Computed values

ordered BiBr1.5I1.5 [Cm, No. 8], two-dimensional structure, 2L
functional: DFT (PBE)
computed lowest direct bandgap: 2.522 eV